[BLYP+D3(BJ)] ordered Mg₀.₄Hg₀.₄Zn₀.₂S in #8 (remark: doubtful): hole mass (harmonic mean over directions) = 0.447 m_e
[SCAN] ordered Al₁.₅Ga₀.₅YN₃ in #187: hole mass (harmonic mean over directions) = 1.408 m_e